Calculated properties

compound & symmetry & system & functional & remark & result & expt. \\
\hline
HfNbIr$_2$O$_8$ & C2/m, no. 12 & +2% axial strain in the [001] direction & DFT (PBEsol) & - & density of states within about 0.4 eV of the Fermi level 0.310 states/eV per atom; energy relative to the unstrained cell 0.805 meV/atom; uniaxial stress, positive in tension 1.468 GPa & - \\
Fe$_5$ZnO$_8$ & F$\bar{4}$3m, no. 216 & +2.4% axial strain in the [110] direction & DFT (PBE) & doubtful & density of states within about 0.4 eV of the Fermi level 0.508 states/eV per atom; spin polarisation near the Fermi level -42.23 % & - \\
ordered Ba$_{1.5}$Sr$_{1.5}$MnN$_3$ & P$\bar{6}$, no. 174 & (0001) in-plane biaxial strain of +4.5% & DFT (PBEsol) & - & density of states within about 0.4 eV of the Fermi level 0.448 states/eV per atom; spin polarisation near the Fermi level 55.87 %; largest spin moment on one atom 1.080 μB; energy relative to the unstrained cell 9.064 meV/atom; mean in-plane stress, positive in tension 1.336 GPa & - \\
CoPt$_3$Ni$_2$Cu$_6$ & Pmm2, no. 25 & - & DFT (PBEsol) & - & density of states within about 0.4 eV of the Fermi level 0.817 states/eV per atom; spin polarisation near the Fermi level -22.59 %; largest spin moment on one atom 1.603 μB & - \\
Hf$_2$VN$_3$ & Immm, no. 71 & spin-restricted & DFT (PBEsol) & - & density of states within about 0.4 eV of the Fermi level 0.521 states/eV per atom; energy relative to the ferromagnetic start 26.54 meV per V atom & - \\
IrCu4Al7 & Pmmm & - & DFT-LDA & - & density of states within about 0.4 eV of the Fermi level 0.326 states/eV per atom & - \\
Ta8N5 & P4/mmm & - & DFT (PBE) & - & density of states within about 0.4 eV of the Fermi level 0.523 states/eV per atom & - \\
TaNb7C4N4 & C2 & +2.4% biaxial strain in the (001) plane & DFT (PBEsol) & - & density of states within about 0.4 eV of the Fermi level 0.539 states/eV per atom; energy relative to the unstrained cell 20.41 meV/atom; mean in-plane stress, positive in tension 12.09 GPa & - \\
ordered Ta$_{0.25}$Nb$_{0.75}$Co$_2$ & R3m, no. 160 & (0001) in-plane biaxial strain of -2% & DFT (PBE) & - & density of states within about 0.4 eV of the Fermi level 1.512 states/eV per atom; spin polarisation near the Fermi level -1.48 %; largest spin moment on one atom 0.081 μB; mean in-plane stress, positive in tension -9.933 GPa & - \\
ZrMoN2 & C2/m & -1.6% biaxial strain in the (001) plane & DFT-LDA & doubtful: the average over energy may be far from the value at the Fermi level itself, and can even change the other way & density of states within about 0.4 eV of the Fermi level 0.390 states/eV per atom & - \\
ReFe$_3$Ge$_8$ & C222, no. 21 & - & r2SCAN meta-GGA & - & density of states within about 0.4 eV of the Fermi level 0.353 states/eV per atom; spin polarisation near the Fermi level -12.16 %; largest spin moment on one atom 2.055 μB & - \\
NbVN2 & P-6 & +3% biaxial strain in the (0001) plane, other dimensions held & r2SCAN meta-GGA & - & density of states within about 0.4 eV of the Fermi level 0.171 states/eV per atom; energy relative to the unstrained cell 41.14 meV/atom; mean in-plane stress, positive in tension 21.30 GPa & - \\
siderite (iron carbonate) & R$\bar{3}$c, no. 167 & ferromagnetic order & rVV10 & - & density of states within about 0.4 eV of the Fermi level 0.577 states/eV per atom; spin polarisation near the Fermi level -99.76 %; largest spin moment on one atom 3.364 μB & FeCO3 (calcite type, R-3c): ordered moment 5 μB (for Fe, neutron diffraction) \\
HfVO$_4$ & P2$_1$/c, no. 14 & lattice parameters set to TiVO$_4$ values & DFT (PBEsol) & - & density of states within about 0.4 eV of the Fermi level 0.395 states/eV per atom; spin polarisation near the Fermi level 89.07 %; largest spin moment on one atom 0.940 μB & - \\
ZrTi$_5$N$_6$ & C2/m, no. 12 & - & DFT-LDA & - & density of states within about 0.4 eV of the Fermi level 0.411 states/eV per atom & - \\
NbTi$_2$MoS$_8$ & P$\bar{6}$m2, no. 187 & -0.8% axial strain in the [11$\bar{2}$0] direction & optB88-vdW & - & density of states within about 0.4 eV of the Fermi level 0.378 states/eV per atom & - \\